Calculated properties

DFT (r2SCAN) run on Ca2LaCu4Ga2 [C2/m], (110) surface, 7.8 Å film finished: average nearest-neighbour interatomic distance = 2.617 Å, distance between the top and bottom atomic planes of the slab = 6.861 Å, shortest interatomic distance = 2.435 Å
DFT (r2SCAN) run on (11-20)-oriented HfZrCN surface [No. 156], 6.4-Å-thick slab finished: average nearest-neighbour interatomic distance = 2.144 Å, distance between the top and bottom atomic planes of the slab = 4.842 Å, shortest interatomic distance = 2.043 Å
DFT (r2SCAN) run on (110)-oriented MgHf2In3 surface [No. 123], 4.4-Å-thick slab finished: average nearest-neighbour interatomic distance = 3.074 Å, distance between the top and bottom atomic planes of the slab = 2.425 Å, shortest interatomic distance = 2.997 Å
DFT-PBEsol run on (001)-oriented LaTaO4 surface [No. 88], 8.6-Å-thick slab finished: average nearest-neighbour interatomic distance = 1.961 Å, distance between the top and bottom atomic planes of the slab = 7.446 Å, shortest interatomic distance = 1.839 Å
DFT (r2SCAN) run on (110)-oriented Rh3Cu7 surface [No. 12], 3.5-Å-thick slab finished: average nearest-neighbour interatomic distance = 2.481 Å, distance between the top and bottom atomic planes of the slab = 2.623 Å, shortest interatomic distance = 2.448 Å
DFT-PBEsol run on Fe [P6/mmm], (10-10) surface, 4.5 Å film finished: average nearest-neighbour interatomic distance = 2.377 Å, distance between the top and bottom atomic planes of the slab = 3.462 Å
DFT (r2SCAN) run on (010)-oriented PdAg4Sn surface [No. 12], 6.4-Å-thick slab finished: average nearest-neighbour interatomic distance = 2.790 Å, distance between the top and bottom atomic planes of the slab = 4.570 Å, shortest interatomic distance = 2.775 Å
hybrid DFT (HSE06) run on (010)-oriented CdZnSeTe surface [No. 9], 12.9-Å-thick slab finished: average nearest-neighbour interatomic distance = 2.547 Å, distance between the top and bottom atomic planes of the slab = 11.58 Å, shortest interatomic distance = 2.418 Å
DFT (r2SCAN) run on (10-10)-oriented Ag5Al surface [No. 189], 4.3-Å-thick slab finished: average nearest-neighbour interatomic distance = 2.776 Å, distance between the top and bottom atomic planes of the slab = 2.776 Å, shortest interatomic distance = 2.757 Å
DFT (r2SCAN) run on Sc4AgZn2Al [R-3m], (10-10) surface, 4.1 Å film finished: average nearest-neighbour interatomic distance = 2.761 Å, distance between the top and bottom atomic planes of the slab = 2.784 Å, shortest interatomic distance = 2.684 Å
r²SCAN+D3(BJ) run on β-InSe [P63/mmc], sheet, 1 layer finished: average nearest-neighbour interatomic distance = 2.645 Å, out-of-plane distance between the outermost atoms = 5.334 Å, lattice constant a = 4.016 Å
DFT (r2SCAN) run on (11-20)-oriented In3Ga2P4Sb surface [No. 160], 6.2-Å-thick slab finished: average nearest-neighbour interatomic distance = 2.469 Å, distance between the top and bottom atomic planes of the slab = 5.347 Å, shortest interatomic distance = 2.313 Å